Relaxed structures from a DFT study of Sn on Ga's site near the interface of amorphous HfO2 on amorphous InGa3Zn2O8

They can include metastable forms and reference structures, such as a clean host or a free molecule. Learned potentials proposed many of the starting structures, and made any amorphous part.

A periodic cell (Ga29Hf40In10O160SnZn20, charge +1), relaxed in r2SCAN:
260
Lattice="11 0 0 0 11 0 0 0 25.96" pbc="T T T"
O 6.278 8.375 0.02
Ga 0.885 4.84 0.166
O 0.709 1.332 0.415
Sn 1.932 9.512 0.546
O 4.537 5.7 0.712
O 3.983 10.857 0.677
O 0.52 8.118 0.812
O 10.296 5.859 0.942
O 3.503 8.326 0.916
Zn 4.71 1.873 0.983
In 9.762 2.443 1.104
O 7.663 9.982 1.319
Zn 7.293 0.884 1.676
O 1.841 5.509 1.661
O 7.189 5.851 1.702
Zn 7.074 7.941 1.788
In 9.732 9.814 1.851
Zn 5.716 4.546 2.037
O 0.975 10.423 2.019
O 6.21 2.578 2.114
Ga 4.542 9.734 2.149
Ga 1.395 1.352 2.205
O 3.167 2.031 2.208
Ga 0.517 6.774 2.253
O 9.018 7.794 2.342
O 0.583 3.066 2.407
O 9.347 0.866 2.479
O 8.876 3.72 2.536
Ga 8.894 5.603 2.538
In 3.49 6.721 2.472
Zn 2.644 3.855 2.711
O 5.241 8.056 2.876
O 5.738 0.043 2.96
O 1.721 7.88 3.104
O 4.268 4.883 3.376
O 3.311 10.143 3.469
Zn 7.542 2.858 3.616
O 10.593 5.814 3.555
Zn 4.027 0.981 3.741
Ga 1.47 9.646 3.791
Ga 0.178 4.096 3.925
O 10.313 9.64 3.998
O 1.178 0.778 4.107
O 8.171 6.043 4.287
Ga 6.741 10.646 4.449
In 10.082 0.805 4.531
In 9.064 7.939 4.506
O 1.916 4.291 4.564
Ga 5.458 7.869 4.734
O 7.103 8.883 4.677
O 8.008 0.968 4.923
O 3.464 6.89 4.863
O 10.232 2.983 5.04
O 6.593 3.547 5.085
Ga 3.496 5.043 5.178
O 3.674 1.979 5.277
Ga 7.217 5.171 5.551
O 1.611 9.283 5.621
O 5.887 6.411 5.723
O 5.85 0.228 5.95
In 1.905 1.258 6.061
Ga 2.763 7.995 6.145
Zn 5.065 2.89 6.181
O 4.577 8.671 6.343
O 9.733 7.896 6.464
O 10.822 0.328 6.566
Zn 0.009 9.31 6.72
Ga 7.44 1.083 6.762
Ga 10.429 3.406 6.819
O 4.086 4.519 6.851
Ga 4.741 10.363 7.112
O 1.05 2.677 7.326
O 7.939 5.174 7.269
O 10.535 5.157 7.287
Zn 5.662 7.2 7.428
O 3.033 10.999 7.396
O 6.311 2.304 7.568
O 9.084 2.307 7.566
Ga 9.117 6.607 7.63
O 2.042 7.41 7.723
O 8.32 10.738 7.762
Ga 9.919 0.629 8.214
O 7.409 7.633 8.228
Zn 0.925 5.869 8.298
O 5.793 10.401 8.597
In 7.686 3.592 8.675
O 0.396 9.813 8.668
Ga 4.203 4.65 8.796
O 4.548 6.638 8.894
Ga 7.449 9.408 8.852
Ga 2.202 10.324 8.91
Zn 1.764 2.658 9.035
O 3.769 2.85 9.144
Zn 5.463 1.515 9.177
O 10.204 6.898 9.215
Ga 2.856 7.377 9.463
O 6.012 4.607 9.595
O 2.37 5.45 9.607
O 3.475 9.165 9.567
O 1.948 0.769 9.971
O 9.91 1.003 10.041
Ga 10.718 8.689 10.024
O 7.176 2.03 10.077
O 8.942 9.33 10.125
In 6.329 6.63 10.198
O 8.865 4.155 10.436
O 6.425 8.825 10.48
O 1.345 7.839 10.603
Ga 9.557 5.866 10.681
Ga 4.865 9.873 10.685
O 4.841 0.694 10.783
O 1.129 3.134 10.77
Ga 8.305 0.919 11.012
Zn 0.492 0.449 11.15
In 3.317 1.987 11.21
O 8.152 6.856 11.189
Ga 1.845 4.794 11.426
Zn 7.209 3.462 11.533
O 3.548 4.018 11.682
O 10.977 5.321 11.689
Ga 7.952 8.799 11.689
O 5.067 6.689 11.862
O 0.082 9.605 11.854
In 10.26 3.14 12.015
O 7.695 10.671 12.213
O 4.511 9.362 12.396
O 8.337 2.099 12.496
Ga 4.731 5.066 12.52
Ga 1.138 8.044 12.495
O 10.966 1.29 12.824
O 2.111 6.324 12.821
O 2.8 0.933 12.925
O 6.246 4.14 12.963
Zn 5.69 8.053 13.193
O 1.287 3.725 13.33
O 10.587 7.41 13.401
O 7.591 8.239 13.385
Zn 10.358 10.403 13.464
Zn 3.454 10.221 13.635
O 9.707 4.195 13.808
Hf 0.247 5.523 13.868
Hf 7.41 0.807 14.079
Hf 1.551 1.941 14.096
O 2.103 8.622 14.061
O 4.299 5.242 14.367
Zn 8.919 7.446 14.532
O 5.722 2.028 14.687
Hf 3.177 6.922 14.703
O 8.914 10.673 14.736
Hf 5.748 4.021 15.024
O 4.915 7.944 14.969
O 0.523 10.796 15.047
O 8.46 2.137 15.333
O 6.114 10.618 15.258
O 1.66 5.668 15.363
O 3.025 2.442 15.489
O 3.295 10.579 15.53
O 7.335 5.069 15.583
O 10.072 5.956 15.612
O 0.393 2.196 15.759
Hf 9.134 4.087 15.802
Hf 9.934 0.849 16.102
Hf 4.597 0.994 16.096
Hf 1.562 9.465 16.142
O 7.942 7.869 16.159
Hf 6.166 8.867 16.407
O 2.693 7.673 16.597
O 10.988 8.116 16.696
O 5.408 3.954 17.009
Hf 1.828 2.998 17.141
O 10.958 4.126 17.054
Hf 0.684 6.216 17.07
O 5.471 7.199 17.546
O 10.119 10.388 17.501
O 5.952 1.22 17.594
O 8.438 4.279 17.718
Hf 9.134 8.498 17.728
Hf 6.851 5.644 17.778
O 9.513 1.836 17.883
O 3.494 1.878 17.878
O 4.94 9.728 17.912
O 7.494 9.711 17.879
O 2.144 10.092 17.895
O 2.188 4.832 18.011
Hf 3.685 8.093 18.415
O 1.046 1.797 18.569
O 8.238 6.855 18.681
Hf 5.28 2.857 18.77
Hf 10.051 3.652 18.889
O 10.753 5.772 18.903
O 1.653 7.519 18.978
Hf 6.392 10.937 19.183
Hf 10.051 0.418 19.253
Hf 2.665 0.507 19.3
O 6.061 4.792 19.395
O 10.133 8.443 19.537
O 3.84 6.486 19.677
O 6.908 2.112 19.79
Hf 1.783 5.625 19.908
O 4.626 0.945 19.975
O 3.253 9.426 20.085
O 8.334 10.811 20.114
O 0.761 10.795 20.181
O 0.725 3.91 20.323
O 8.859 4.533 20.271
O 4.17 3.456 20.397
Hf 9.463 6.507 20.431
O 9.842 2.09 20.459
Hf 0.967 8.774 20.487
O 6.115 9.716 20.888
O 2.368 1.589 21.139
Hf 4.756 5.328 21.145
Hf 7.635 3.239 21.273
O 0.405 6.8 21.266
O 8.047 7.68 21.32
Hf 0.562 2.291 21.506
O 2.661 5.588 21.735
Hf 4.357 9.018 21.838
Hf 8.05 9.626 21.787
Hf 4.23 2.029 21.937
O 10.218 9.475 21.917
O 6.655 4.896 21.954
O 5.282 7.17 22.033
O 2.283 8.435 22.136
O 6.242 2.118 22.52
O 9.148 5.718 22.498
O 4.281 10.957 22.478
O 8.724 2.785 22.932
O 4.269 3.971 22.868
Hf 7.243 6.661 22.937
O 0.51 3.469 23.117
Hf 1.633 6.758 23.053
O 0.364 0.954 23.217
O 7.12 8.713 23.473
O 8.601 10.761 23.484
Hf 10.61 10.163 23.7
Hf 9.7 4.342 23.833
O 3.192 1.735 23.973
O 0.339 8.227 23.968
O 4.224 8.934 24.033
Hf 7.138 2.215 24.405
O 5.812 5.923 24.448
O 3.106 6.332 24.392
O 0.313 5.79 24.503
Hf 4.013 10.911 24.464
Hf 1.289 2.138 24.651
O 8.441 6.683 24.748
O 6.037 0.31 24.809
Hf 4.143 4.444 24.759
O 1.874 10.412 24.781
O 8.034 3.962 25.009
Hf 7.492 9.912 25.144
Hf 4.663 7.409 25.3
O 5.414 2.964 25.407
Hf 10.192 7.361 25.376
O 10.69 3.476 25.522
O 2.335 3.797 25.461
O 9.582 9.428 25.502
Zn 7.233 5.504 25.801
O 8.247 1.313 25.877

A periodic cell (Ga29Hf40In10O160SnZn20, charge +1), relaxed in r2SCAN:
260
Lattice="11 0 0 0 11 0 0 0 25.96" pbc="T T T"
O 6.234 8.401 0.011
Ga 0.886 4.824 0.14
Sn 1.678 9.311 0.281
O 0.594 1.354 0.421
O 4.516 5.734 0.702
O 4.337 10.947 0.651
O 3.376 8.381 0.802
O 10.269 5.831 0.912
Zn 4.811 1.865 1.011
In 9.778 2.453 1.102
O 0.178 8.188 1.081
O 7.702 9.964 1.269
O 1.81 5.539 1.612
Zn 7.331 0.857 1.69
O 7.154 5.799 1.692
Zn 7.01 7.92 1.769
In 9.722 9.751 1.885
O 1.122 10.38 1.916
Ga 1.421 1.292 2.146
O 6.256 2.6 2.139
Zn 5.7 4.528 2.064
Ga 4.537 9.786 2.099
O 3.182 2.011 2.172
Ga 0.513 6.744 2.32
O 0.628 3.05 2.399
In 3.486 6.725 2.411
O 8.87 7.723 2.399
O 9.351 0.839 2.472
O 8.928 3.723 2.574
Ga 8.842 5.616 2.574
Zn 2.621 3.821 2.715
O 5.199 8.071 2.822
O 5.794 0.058 2.976
O 1.771 7.84 3.1
O 4.231 4.882 3.356
O 3.386 10.145 3.496
Zn 7.577 2.849 3.64
O 10.566 5.796 3.564
Zn 4.069 1.003 3.722
Ga 1.553 9.638 3.709
Ga 0.143 4.062 3.901
O 10.281 9.592 3.975
O 1.174 0.719 4.054
O 8.168 5.992 4.34
In 10.083 0.757 4.507
In 8.985 7.929 4.535
Ga 6.729 10.642 4.484
O 1.884 4.32 4.55
Ga 5.385 7.858 4.711
O 7.037 8.867 4.703
O 8.018 0.95 4.943
O 3.48 6.899 4.868
O 10.243 2.936 5.037
O 6.578 3.519 5.094
Ga 3.472 5.045 5.166
O 3.647 1.985 5.255
Ga 7.174 5.146 5.582
O 1.605 9.279 5.565
O 5.874 6.417 5.716
O 5.841 0.251 5.974
In 1.888 1.219 6.024
Ga 2.75 8.005 6.138
Zn 5.043 2.865 6.187
O 4.556 8.678 6.354
O 10.814 0.3 6.545
O 9.716 7.886 6.47
Zn 0.013 9.289 6.679
Ga 7.452 1.098 6.775
Ga 10.431 3.377 6.812
O 4.073 4.512 6.839
Ga 4.733 10.365 7.119
O 1.046 2.634 7.316
O 10.518 5.128 7.295
O 7.915 5.168 7.293
Zn 5.65 7.218 7.416
O 3.016 10.991 7.388
O 6.305 2.309 7.58
O 9.079 2.287 7.569
Ga 9.104 6.593 7.632
O 2.017 7.416 7.712
O 8.31 10.731 7.774
Ga 9.928 0.596 8.209
O 7.395 7.629 8.236
Zn 0.912 5.861 8.286
O 5.777 10.392 8.612
In 7.687 3.584 8.688
O 0.378 9.814 8.655
Ga 4.203 4.649 8.783
O 4.538 6.635 8.883
Ga 7.44 9.404 8.858
Ga 2.189 10.322 8.904
Zn 1.762 2.648 9.023
O 3.763 2.85 9.143
Zn 5.461 1.512 9.182
O 10.195 6.887 9.213
Ga 2.844 7.374 9.45
O 6.004 4.603 9.602
O 2.358 5.451 9.599
O 3.459 9.161 9.566
O 1.943 0.763 9.973
O 9.91 0.993 10.039
Ga 10.711 8.683 10.015
O 7.173 2.025 10.088
O 8.938 9.321 10.131
In 6.322 6.629 10.189
O 8.865 4.148 10.448
O 6.418 8.822 10.488
O 1.332 7.834 10.598
Ga 9.552 5.862 10.685
Ga 4.855 9.871 10.681
O 4.833 0.693 10.787
O 1.131 3.132 10.766
Ga 8.307 0.91 11.012
Zn 0.487 0.445 11.151
In 3.31 1.99 11.206
O 8.145 6.85 11.192
Ga 1.843 4.798 11.415
Zn 7.209 3.455 11.542
O 3.544 4.021 11.684
O 10.975 5.319 11.693
Ga 7.947 8.791 11.693
O 5.07 6.687 11.863
O 0.084 9.602 11.857
In 10.262 3.138 12.015
O 7.69 10.666 12.214
O 4.497 9.359 12.395
O 8.343 2.091 12.499
Ga 4.734 5.063 12.519
Ga 1.137 8.043 12.494
O 10.975 1.289 12.83
O 2.109 6.328 12.821
O 2.812 0.941 12.935
O 6.247 4.138 12.971
Zn 5.683 8.054 13.19
O 1.292 3.729 13.332
O 10.586 7.41 13.409
O 7.585 8.236 13.391
Zn 10.364 10.396 13.467
Zn 3.447 10.22 13.641
O 9.714 4.188 13.817
Hf 0.249 5.522 13.87
Hf 7.412 0.804 14.075
Hf 1.558 1.949 14.095
O 2.1 8.619 14.07
O 4.303 5.243 14.369
Zn 8.919 7.449 14.534
O 5.725 2.027 14.691
Hf 3.18 6.923 14.705
O 8.913 10.668 14.732
Hf 5.748 4.019 15.028
O 4.919 7.944 14.976
O 0.522 10.781 15.055
O 8.464 2.133 15.331
O 6.113 10.614 15.261
O 1.665 5.669 15.364
O 3.03 2.444 15.499
O 3.291 10.575 15.543
O 7.34 5.061 15.597
O 10.078 5.948 15.621
O 0.404 2.186 15.764
Hf 9.141 4.077 15.809
Hf 9.938 0.842 16.094
Hf 4.601 0.987 16.096
O 7.954 7.871 16.168
Hf 1.563 9.459 16.156
Hf 6.172 8.864 16.411
O 2.701 7.668 16.607
O 10.994 8.105 16.719
O 5.409 3.953 17.018
O 10.969 4.118 17.061
Hf 0.691 6.203 17.074
Hf 1.833 2.979 17.151
O 10.127 10.383 17.498
O 5.956 1.214 17.59
O 5.486 7.194 17.554
O 8.45 4.279 17.732
Hf 9.142 8.492 17.741
Hf 6.865 5.639 17.785
O 9.528 1.844 17.867
O 3.496 1.861 17.886
O 4.948 9.722 17.921
O 7.505 9.711 17.886
O 2.14 10.07 17.922
O 2.196 4.817 18.012
Hf 3.696 8.085 18.424
O 1.05 1.759 18.582
O 8.257 6.848 18.688
Hf 5.284 2.849 18.77
Hf 10.062 3.659 18.897
O 10.771 5.769 18.919
O 1.668 7.508 18.998
Hf 10.08 0.433 19.235
Hf 6.416 10.944 19.184
Hf 2.684 0.49 19.315
O 6.097 4.767 19.407
O 10.136 8.447 19.569
O 3.855 6.464 19.667
O 6.929 2.095 19.768
Hf 1.805 5.612 19.912
O 4.646 0.941 19.97
O 3.264 9.419 20.109
O 8.383 10.794 20.129
O 0.741 10.786 20.238
O 0.754 3.896 20.323
O 8.891 4.544 20.299
O 9.856 2.098 20.441
O 4.171 3.463 20.392
Hf 9.48 6.512 20.457
Hf 0.978 8.761 20.501
O 6.135 9.724 20.889
O 2.392 1.568 21.139
Hf 4.783 5.331 21.149
Hf 7.634 3.24 21.25
O 0.429 6.779 21.29
O 8.024 7.657 21.308
Hf 0.587 2.267 21.492
O 2.687 5.612 21.749
Hf 8.045 9.595 21.773
Hf 4.249 2.04 21.949
Hf 4.371 9.052 21.865
O 6.678 4.912 21.951
O 5.267 7.18 22.047
O 10.299 9.245 22.062
O 2.263 8.464 22.167
O 6.26 2.157 22.492
O 9.157 5.76 22.544
O 4.32 10.981 22.49
O 8.757 2.765 22.883
O 4.299 4.002 22.854
Hf 7.236 6.659 22.958
O 0.582 3.437 23.106
Hf 1.692 6.767 23.056
O 0.347 0.947 23.207
O 7.077 8.728 23.437
O 8.645 10.75 23.426
Hf 10.608 10.175 23.713
Hf 9.757 4.294 23.77
O 3.281 1.802 23.958
O 4.181 8.973 24.046
Hf 7.174 2.231 24.386
O 0.28 5.859 24.437
O 3.119 6.297 24.383
O 5.812 5.924 24.453
O 0.749 8.407 24.479
Hf 4.092 10.961 24.511
O 6.154 0.336 24.685
Hf 1.341 2.065 24.667
Hf 4.157 4.416 24.755
O 8.387 6.804 24.791
O 8.079 4.011 24.933
O 2.006 10.732 24.91
Hf 7.504 9.888 25.116
Hf 4.641 7.42 25.288
O 5.478 2.991 25.407
Hf 10.161 7.304 25.435
O 9.57 9.398 25.412
O 10.707 3.493 25.481
O 2.337 3.778 25.458
Zn 7.244 5.487 25.792
O 8.265 1.372 25.885

A periodic cell (Ga29Hf40In10O160SnZn20, charge +1), relaxed in HSE06:
260
Lattice="11 0 0 0 11 0 0 0 25.96" pbc="T T T"
O 6.23 8.407 0.012
Ga 0.889 4.845 0.116
Sn 1.667 9.326 0.297
O 0.595 1.369 0.434
O 4.511 5.753 0.696
O 4.365 10.956 0.657
O 3.356 8.391 0.782
O 10.286 5.864 0.899
Zn 4.808 1.879 1.021
In 9.788 2.467 1.114
O 0.146 8.233 1.083
O 7.726 9.968 1.247
O 1.804 5.549 1.596
Zn 7.346 0.862 1.677
O 7.158 5.8 1.697
Zn 7.006 7.915 1.767
In 9.705 9.752 1.922
O 1.135 10.391 1.934
O 6.251 2.614 2.147
Zn 5.694 4.543 2.075
Ga 4.558 9.808 2.107
Ga 1.417 1.299 2.159
O 3.175 2.02 2.182
Ga 0.503 6.752 2.3
O 0.625 3.045 2.419
In 3.477 6.738 2.385
O 8.856 7.723 2.427
O 9.356 0.85 2.479
O 8.933 3.738 2.576
Ga 8.836 5.629 2.6
Zn 2.605 3.837 2.711
O 5.183 8.083 2.817
O 5.81 0.068 2.979
O 1.772 7.85 3.066
O 4.21 4.913 3.347
O 10.572 5.795 3.546
O 3.404 10.158 3.499
Zn 7.573 2.866 3.64
Zn 4.064 1.022 3.727
Ga 1.587 9.645 3.703
Ga 0.138 4.069 3.906
O 10.217 9.611 3.995
O 1.17 0.714 4.074
O 8.185 5.998 4.368
In 10.079 0.762 4.515
O 1.879 4.334 4.55
Ga 6.728 10.655 4.493
In 8.949 7.949 4.555
Ga 5.361 7.868 4.708
O 7.01 8.878 4.699
O 3.472 6.92 4.871
O 8.018 0.953 4.957
O 10.254 2.939 5.046
O 6.572 3.546 5.091
Ga 3.458 5.071 5.157
O 3.644 1.976 5.278
O 1.582 9.258 5.544
Ga 7.168 5.164 5.596
O 5.872 6.437 5.712
O 5.837 0.258 5.979
In 1.88 1.235 6.031
Ga 2.743 8.018 6.143
Zn 5.04 2.888 6.189
O 4.543 8.692 6.35
O 9.699 7.893 6.475
O 10.8 0.308 6.555
Zn 0.002 9.301 6.678
Ga 7.438 1.105 6.779
Ga 10.428 3.385 6.818
O 4.063 4.534 6.827
Ga 4.723 10.376 7.116
O 1.032 2.626 7.326
O 10.515 5.132 7.299
O 7.914 5.176 7.302
Zn 5.644 7.235 7.415
O 2.998 10.982 7.377
O 6.307 2.322 7.583
O 9.072 2.308 7.579
Ga 9.101 6.598 7.636
O 2.02 7.423 7.712
O 8.293 10.749 7.782
Ga 9.905 0.621 8.202
O 7.385 7.641 8.233
Zn 0.902 5.885 8.288
O 5.768 10.396 8.604
In 7.676 3.598 8.699
O 0.389 9.806 8.659
Ga 4.201 4.668 8.773
O 4.529 6.652 8.887
Ga 7.432 9.409 8.855
Ga 2.184 10.334 8.906
Zn 1.768 2.655 9.029
O 3.76 2.875 9.148
Zn 5.465 1.53 9.191
O 10.184 6.887 9.219
Ga 2.836 7.385 9.448
O 5.998 4.633 9.574
O 2.356 5.461 9.598
O 3.444 9.173 9.578
O 1.945 0.775 9.975
O 9.897 0.986 10.031
Ga 10.71 8.687 10.013
O 7.167 2.052 10.105
O 8.935 9.318 10.124
In 6.31 6.639 10.191
O 8.859 4.156 10.455
O 6.411 8.832 10.481
O 1.326 7.83 10.6
Ga 9.543 5.865 10.691
Ga 4.848 9.879 10.679
O 4.815 0.698 10.775
O 1.116 3.146 10.768
Ga 8.306 0.935 11.014
Zn 0.475 0.45 11.139
In 3.31 1.997 11.205
O 8.133 6.856 11.173
Ga 1.837 4.807 11.405
Zn 7.246 3.475 11.576
O 3.527 4.017 11.695
O 10.968 5.325 11.698
Ga 7.939 8.807 11.676
O 5.082 6.67 11.871
O 0.085 9.601 11.85
In 10.284 3.146 12.04
O 7.688 10.688 12.206
O 4.503 9.365 12.39
O 8.373 2.098 12.504
Ga 4.724 5.053 12.526
Ga 1.132 8.038 12.492
O 0.002 1.294 12.832
O 2.103 6.327 12.82
O 2.831 0.961 12.936
O 6.225 4.118 12.985
Zn 5.686 8.057 13.184
O 1.283 3.731 13.344
O 10.59 7.411 13.413
O 7.59 8.25 13.366
Zn 10.389 10.411 13.467
Zn 3.442 10.222 13.631
O 9.714 4.197 13.821
Hf 0.253 5.526 13.872
Hf 7.423 0.801 14.082
Hf 1.578 1.956 14.101
O 2.103 8.617 14.063
O 4.299 5.243 14.372
Zn 8.92 7.475 14.519
O 5.741 2.024 14.713
Hf 3.182 6.927 14.703
O 8.924 10.676 14.725
Hf 5.734 4.015 15.043
O 4.926 7.937 14.972
O 0.522 10.764 15.068
O 8.488 2.128 15.332
O 6.123 10.614 15.266
O 1.667 5.686 15.363
O 3.049 2.451 15.505
O 3.29 10.581 15.537
O 7.33 5.046 15.61
O 10.085 5.939 15.625
O 0.436 2.163 15.775
Hf 9.138 4.081 15.81
Hf 9.95 0.836 16.096
Hf 4.609 0.976 16.102
O 7.968 7.888 16.157
Hf 1.577 9.449 16.16
Hf 6.176 8.854 16.415
O 2.718 7.674 16.602
O 0.003 8.097 16.73
O 5.413 3.952 17.037
O 10.969 4.102 17.058
Hf 0.684 6.186 17.072
Hf 1.841 2.966 17.157
O 10.111 10.377 17.502
O 5.957 1.205 17.599
O 5.501 7.184 17.556
O 8.458 4.272 17.734
Hf 9.143 8.484 17.742
Hf 6.864 5.614 17.8
O 9.545 1.838 17.87
O 3.5 1.851 17.886
O 4.949 9.708 17.915
O 7.497 9.69 17.894
O 2.146 10.062 17.924
O 2.186 4.811 18.006
Hf 3.703 8.072 18.425
O 1.062 1.746 18.585
O 8.264 6.835 18.683
Hf 5.284 2.832 18.783
Hf 10.07 3.65 18.901
O 10.779 5.754 18.924
O 1.679 7.496 18.997
Hf 10.088 0.429 19.235
Hf 6.416 10.931 19.183
Hf 2.684 0.481 19.317
O 6.113 4.737 19.427
O 10.14 8.429 19.568
O 3.856 6.437 19.657
O 6.924 2.08 19.782
Hf 1.805 5.604 19.908
O 4.643 0.934 19.969
O 3.275 9.402 20.106
O 8.388 10.782 20.118
O 0.749 10.77 20.232
O 0.76 3.885 20.323
O 8.9 4.53 20.301
O 9.88 2.085 20.439
O 4.176 3.455 20.4
Hf 9.48 6.505 20.453
Hf 0.98 8.748 20.493
O 6.139 9.724 20.89
O 2.394 1.56 21.14
Hf 7.612 3.255 21.249
Hf 4.774 5.327 21.156
O 0.435 6.777 21.286
O 8.028 7.652 21.307
Hf 0.594 2.264 21.499
O 2.685 5.617 21.747
Hf 8.049 9.59 21.762
Hf 4.377 9.057 21.866
Hf 4.247 2.035 21.955
O 6.667 4.922 21.957
O 5.262 7.183 22.037
O 10.296 9.241 22.054
O 2.263 8.467 22.161
O 6.254 2.174 22.501
O 9.152 5.757 22.54
O 4.328 10.983 22.498
O 8.743 2.779 22.876
O 4.29 4.001 22.855
Hf 7.235 6.662 22.953
Hf 1.697 6.774 23.048
O 0.574 3.427 23.115
O 0.36 0.941 23.22
O 7.075 8.728 23.423
O 8.641 10.747 23.41
Hf 10.598 10.175 23.699
Hf 9.754 4.296 23.767
O 3.279 1.796 23.96
O 4.187 8.981 24.039
Hf 7.169 2.248 24.392
O 0.282 5.873 24.424
O 3.121 6.305 24.377
O 5.808 5.939 24.454
O 0.758 8.426 24.489
Hf 4.1 10.964 24.519
O 6.168 0.343 24.691
Hf 1.343 2.07 24.678
Hf 4.159 4.431 24.749
O 8.393 6.816 24.782
O 8.074 4.029 24.917
O 2.031 10.744 24.953
Hf 7.504 9.874 25.099
Hf 4.634 7.432 25.287
O 5.47 3.004 25.409
O 2.338 3.789 25.448
Hf 10.165 7.324 25.423
O 9.559 9.392 25.372
O 10.706 3.509 25.489
Zn 7.254 5.506 25.789
O 8.27 1.423 25.899
